DFT results

Q: What does rev-vdW-DF2 give for an ordered monolayer of the carboxylic acid C13H26O2 (R-COOH → RCOO* + ½ H2, R = dodecyl) on (110) face of bare copper (remark: not checked against measurements; a thicker slab binds a little more weakly; a small difference, which magnifies errors)?
A: The ΔE_rxn per additional molecule for a coverage change from 3.72 to 4.46 nm⁻² (exothermic if negative) is -2.2 eV and the ΔE_rxn per additional molecule for a coverage change from 4.46 to 5.58 nm⁻² (exothermic if negative) is -1.8 eV.

Q: What does optB88-vdW on rev-vdW-DF2 geometries give for an ordered monolayer of the phosphonic acid C11H25O4P (R-PO(OH)2 → RPO3H* + ½ H2, R = 11-hydroxyundecyl) on (111) face of bare rhodium (remark: not checked against measurements; a small difference, which magnifies errors)?
A: The ΔE_rxn per additional molecule for a coverage change from 3.22 to 4.02 nm⁻² (exothermic if negative) is -3.2 eV and the ΔE_rxn per additional molecule for a coverage change from 4.02 to 4.60 nm⁻² (exothermic if negative) is -2.9 eV.

Q: What does BEEF-vdW on rev-vdW-DF2 geometries give for an ordered monolayer of the carboxylic acid C11H5F17O2 (R-COOH → RCOO* + ½ H2, R = 1H,1H,2H,2H-perfluorodecyl) on clean (100) facet of ZrN (remark: not checked against measurements; a small difference, which magnifies errors)?
A: The ΔE_rxn per additional molecule for a coverage change from 2.73 to 3.18 nm⁻² (exothermic if negative) is -3.8 eV and the ΔE_rxn per additional molecule for a coverage change from 3.18 to 3.82 nm⁻² (exothermic if negative) is -3.5 eV.

Q: What does rev-vdW-DF2 give for an ordered monolayer of the carboxylic acid C13H26O2 (R-COOH → RCOO* + H*, R = dodecyl, H* on a surface anion) on bare rutile TiO2(110) (remark: not checked against measurements; sensitive to the slab's thickness; a small difference, which magnifies errors)?
A: The ΔE_rxn per additional molecule for a coverage change from 2.61 to 3.49 nm⁻² (exothermic if negative) is -2.4 eV.